Simulation summary

At the HSE06 level, O-deficient site (V_O) with added F close to the a-La2O3/a-SiO2 interface (at a depth of 3.1 Å in amorphous La2O3 from interface 1) (remark: one site in one model; a lower electronic state wasn't relaxed; not checked against measurements) shows a fluorine binding energy with respect to interstitial F 5.2 Å into amorphous La2O3 (positive = bound), Fermi level at the conduction-band minimum of amorphous La2O3 of -0.38 eV.
At the ωB97M-V//ωB97X-D3(BJ) level, the gas-phase addition MoO2Cl2 + GeH4 → Mo(GeH3O)(OH)Cl2 (remark: not checked against measurements) shows a molar reaction enthalpy ΔrH at T = 298 K of -40.3 kJ mol⁻¹, a ΔG of reaction at 100 °C and 1 bar of 1.2 kJ mol⁻¹, a ΔG of reaction at 200 °C and 1 bar of 13.2 kJ mol⁻¹, a ΔG of reaction at 300 °C and 1 bar of 24.9 kJ mol⁻¹ and a ΔG of reaction at 400 °C and 1 bar of 36.6 kJ mol⁻¹.
At the r2SCAN with semicore states level, a Ga atom (bonded to 4 O at 1.82 to 1.85 Å) in amorphous Ga-Zn mixed oxide with a molar Ga-to-Zn ratio of 1:5 (quenched sample no. 3, free of defects) (remark: such values missed their lab check; a learned potential made the glass) shows a ⁷¹Ga quadrupolar coupling constant C_Q of -8.2 MHz.
According to HSE06, a regular Ge-Ge bond with added 2 H near the interface of GeO2 on Ge(001) (model 2) (0.0 Å into the Ge from interface 1) (remark: one site in one model; shallow levels aren't counted; the defect moves or rebonds away from this site) has a stable charge state throughout the Ge band gap of 0.00 e.
At the r2SCAN on HSE06 geometries level, Ti on Hf's site next to interstitial H in HfO2 (Pca21) (charge -2, spin 1/2, about C1 symmetry) (remark: the electron may be partly the host's own) shows a net unpaired spin on all hydrogen atoms combined of 0.01 electrons, a net unpaired spin on all hafnium atoms combined of 0.03 electrons, a net unpaired spin on all oxygen atoms combined of 0.06 electrons and a net unpaired spin on all titanium atoms combined of 0.91 electrons.
According to HSE06 on r2SCAN geometries, an O atom (bonded to 3 In; 3.00 Å from the defect) at an O vacancy (charge +2; the missing O was bonded to 3 In and 1 Ga; nearest metals In at 2.4 Å, In at 2.4 Å, Ga at 2.5 Å, In at 2.6 Å and Ga at 3.1 Å) in amorphous In-Ga oxide (In:Ga = 1:1) (remark: such values missed their lab check; a learned potential made the glass; includes a lasting rearrangement of the glass) has a ¹⁷O NMR quadrupolar coupling parameter C_Q of 5.83 MHz.
At the r2SCAN level, BP (F-43m) with Si on 6.25% of the B sites (2.7×10²¹ cm⁻³) (periodic array of neutral dopants, at the undoped r2SCAN lattice, no spin-orbit coupling) (remark: not checked against measurements) shows a number of free electrons per dopant atom of 1.
According to binary-encounter-Bethe (BEB) theory on G0W0 levels//ωB97X-D3(BJ), gaseous BFCl (name: chlorofluoroboron) (remark: this method missed its lab check) has a peak electron-impact total ionization cross section (TICS) of 5.99 Å².
According to rev-vdW-DF2, C2H4 on Ir(100) (remark: this method missed its lab check) has an energy of adsorption (negative = exothermic) of -1.68 eV and a formation energy referenced to gas-phase CH4 and H2 of 0.67 eV.
At the PBEsol level, a single Mo adatom on Cu(111) with 0.25 ML Mn substituted into the top layer (remark: functionals disagree on its spin; the added element's arrangement is assumed) shows a d(ad–Mn), shortest, most stable site of 1.91 Å, an adatom height at the lowest-energy site, relative to the outermost atom of the clean surface of 1.48 Å, a Bader charge in the ground-state adsorption site of 0.34 e and an abs(ms) of the adatom from Hirshfeld partitioning, lowest-energy adsorption site of 0.90 μB.
At the RPBE//r2SCAN+rVV10 level, H adsorbed on clean Nb(110), coverage 6.5 nm⁻² (0.92 nm² surface cell) (remark: r2SCAN+rVV10 missed its lab check on level shifts) shows a surface work function of 4.27 eV and a work function change relative to the unmodified surface of -0.12 eV.
At the r2SCAN level, zinc-doped InAlP2 (P-4m2) containing 6.8×10²⁰ cm⁻³ of substitutional Zn_Al (6.25% of that sublattice) (ordered alloy, periodic dopants in charge state q = 0, undoped lattice parameters from r2SCAN, w/o SOC) (remark: not checked against measurements) shows a root-mean-square matrix element for hole scattering by dopants, multiplied by the cell volume, at wavevector transfer 0.55 Å⁻¹ and 0.19 eV from the band edge of 42 eV Å³.
According to DD-RSH-CAM, Ag on Sb's site in BiSbTe3 (P2/m) (an ordered alloy) has a nearest-neighbor Ag-Te distance (charge state -2) of 2.78 Å and an Ag off-site displacement, q = -2 of 0.98 Å.
At the r2SCAN level, Ge at an W site in a-Ta40W35Si25 (averaged over sites) (remark: not checked against measurements; a learned potential made the glass; only 2 sites gave a value) shows a substitutional energy with respect to bulk germanium and bulk tungsten of 0.41 eV.
At the ωB97M-V//r2SCAN+rVV10 level, the reaction Zn(PMe3)* + PMe3(g) → Zn(PMe3)2* at the added Zn atom (originally bonded to 5 F) on ZnF2(110) with a single ZnF2 unit added (1.65 nm² surface cell) (remark: not checked against measurements; a state may be metastable) shows a reaction energy ΔE for taking up the ligand of -1.04 eV.
According to r2SCAN+rVV10 with PBEsol's Born charges and ε∞, Ruddlesden-Popper Sr4Ti3O10 with 2 Zr for Ti in 2 formula units (lowest arrangement found, stress-free, space group P21/c, the ideal Ruddlesden-Popper cell's axes a ≤ b, single domain at 0 K and fixed strain) (remark: this method missed its lab check; the Ruddlesden-Popper cell can't hold tilts that may lower it; functionals disagree over twofold along one direction) has an isotropic average of the static dielectric tensor of 139, a static εr (E ∥ a) of 195, a static dielectric constant along b of 195 and a static relative permittivity along the c axis of 27.4.
According to PBE0-D3(BJ)/SMD//B3LYP-D4, Sn-O bond breaking by H3PO4(aq) in SnO2 modeled as a Sn(OH)3-OSn(OH)3 cluster (etchant at 1 mol/L, no additional explicit waters, path with prior binding of the new group to the metal) (remark: this method missed its lab check; the change with temperature is unreliable; the metal has fewer neighbors than in many solids, so may react far more easily than its film; the metal may hold too few waters; ωB97M-V's barriers on metals are below measured ones; forms with a further bridge, which can be much lower, were left out) has a log10 of the Eyring rate constant per bond (s⁻¹) at 80 °C and 1 M etchant of 6.2 and a log10 of the Eyring rate constant per bond (s⁻¹) at 160 °C and 1 M etchant of 7.4.
According to PBEsol, zinc blende ZnO with Na on 16.7% of the cation sites and In on 16.7% of the cation sites (stress-free, one quasi-random Zn32Na8In8O48 cell) (remark: the same calculation in HSE06 missed its lab check) has a calculated energy band gap (counting any defect levels) of 0.29 eV.
At the RPBE//rev-vdW-DF2 level, the reaction MoBr4* → MoBr3* + Br* on Mo(110) precovered with 7.1 CH3 per nm² (1.12 nm² cell) shows a transition-state energy relative to the gas-phase reactant of 1.76 eV.
According to r2SCAN, Cd on Ga's site in beta-Ga2O3 (C2/m) (in its lowest form at each charge) (remark: not checked against measurements) has a relaxation volume ΔV_rel of the -1 charge state, Fermi energy at the valence band edge of 11.6 Å^3, a charge-state -1 relaxation volume, Fermi level pinned to the conduction band edge of 4.4 Å^3, a linear strain dependence of the formation energy under in-plane biaxial tension on (001), defect charge -1, Fermi level pinned at the valence band edge of -206 meV/% and a strain coefficient of the formation energy for uniaxial stress along [100], tension positive, charge state q = -1, EF = VBM of -44 meV/%.
According to r2SCAN on HSE06 geometries, the Y-H pair (Y_Zr–H_i) in ordered Hf0.5Zr0.5O2 (Pc) (polar orthorhombic phase, Hf and Zr in alternate (001) planes, charge -1, spin 1/2, about C1 symmetry, nucleus: Zr with 7 O at 2.05 to 2.25 Å, 3.53 Å from the atom with the most spin) (remark: not checked against measurements; this charge is never the stable one) has a quadrupole interaction constant eQV_zz/h for zirconium-91 of -22.5 MHz.
According to rev-vdW-DF2, free-standing single layer of 1T-HfS2 with one adsorbed hafnium atom (remark: depends on the cell's size; not checked against measurements) has a binding energy of the free neutral atom to the sheet (positive if bound) of 5.16 eV.
According to transition-state theory on RPBE//r2SCAN+rVV10, the reaction O-Mg(C5H5)* + N2H4 → O-Mg(NHNH2)* + CpH (co-reactant's ligand exchange; following O-H* + MgCp2 → O-Mg(C5H5)* + CpH; the grafted Mg is bonded to one O and one OH of the surface) on α-cristobalite SiO2(101) with 4.9 single silanols per nm² (1.63 nm² cell) (remark: r2SCAN+rVV10 missed its lab check on barriers; a lower path may exist) has a log10 k for the surface reaction of the adsorbed reactant (k in s⁻¹, 400 °C) of 7.6.
According to PBEsol in Quantum ESPRESSO on r2SCAN+rVV10 geometries, a shorted capacitor of tetragonal (P4mm) BaTiO3 (001) between Ru-ended RuAl(001) electrodes (17 cation planes thick, ending in TiO2, CsCl-type RuAl strained to fit the film, abrupt single-domain model) (remark: the same calculation in HSE06 missed its lab check; the electrode is strained by up to 5.9%; carriers spilled into the film in r2SCAN+rVV10, so barriers and fields reflect a pinned band edge, not the interface) has a conduction-band offset from the electrode Fermi level (P away from the interface) of 0.45 eV, an n-type SBH (polarization into the interface) of -0.17 eV, a hole barrier Φh at the interface with negative bound polarization charge of 1.36 eV and a p-type Schottky barrier with polarisation pointing towards the interface of 1.98 eV.